DFT results

We ran r²SCAN on Mg4Mo6O15 (Fmm2) and found that its volume is 11.0 Å³ per atom.

We ran r2SCAN+rVV10 on NaInTe2 (I-42d) and found that its shear modulus is 5 GPa and its Young's modulus is 14 GPa.

When Hf₂N₂Te (P4₂/nmc, tetragonal) is calculated with a search for surface states (r2SCAN), the calculated part of the gap that surface states fill is 0.12 eV, the calculated reach of filled surface states into the gap is 0.03 eV and the calculated reach of empty surface states into the gap is 0.09 eV.

We ran r²SCAN on OsIrAl3 (I4mm) and found that its volume is 13.7 Å³ per atom.

When LiGa2ZrTa3O13 (P21) is calculated with HSE06, the calculated band gap is 5.22 eV.

When La₄RbAs₂Te₃ (R3m, rhombohedral) is calculated with r²SCAN, the surface energy of the lowest termination of the easiest face is 0.72 J/m².

When In₅Rh₄K (P4/nmm, tetragonal) is calculated with r2SCAN+rVV10, the volume is 22.6 Å³ per atom.

When Os₃CaNa₄O₁₂ (P-6, hexagonal) is calculated with r²SCAN, the energy of formation is -1.62 eV per atom.